DFT results

Calculations on Ta3Ni9Al4 (Pm-3m) with DFT-r2SCAN yield a shear modulus μ of 73 GPa and a modulus of elasticity in tension of 194 GPa.